First-principles data

Formula	Functional	Reactant Cu-N distance to the leaving group [angstrom]	Total WMBO to the leaving ligand	Relaxed force constant of the dissociating bond [N/m]	Bader fragment charge of the leaving ligand before dissociation [e]	De to unrelaxed fragments [kJ mol⁻¹]
gas-phase reaction CuCl(N2) → CuCl + N2	PBE0-D3(BJ)	1.804	0.41	196	-0.05	113